Calculated properties

DFT-r2SCAN gives the (010) facet of ordered Sb2Se1.5Te1.5 (C2/m) (slab thickness = 6.2 Å) (remark: doubtful: it includes the strain energy of another functional's geometry) a surface energy of 0.43 J/m².